Computed values

Calculations on a surface Si atom (bonded to 3 N, and to O of the adsorbate; 2.3 Å below the adsorbate-free surface's top heavy atom) beside reacted RuCpEt(CO)2 (inserted into a surface Si-N bond) on amorphous Si3N4 with 4.3 NH2 and 4.3 NH per nm² (coverage 0.86 per nm²) with PBEsol ΔSCF on r2SCAN+rVV10 geometries (remark: its lab check passed, but had no case like this; one small patch, and a learned potential made the glass; the surface is metastable, as it has a lower form; other products may be lower) yield a Si 2p3/2 core-electron binding energy (CEBE) from the adsorbate-free substrate's vacuum level on a scale anchored to one measured line of 105.18 eV and a Si 2p3/2 BE shift from the substrate signal of 0.07 eV.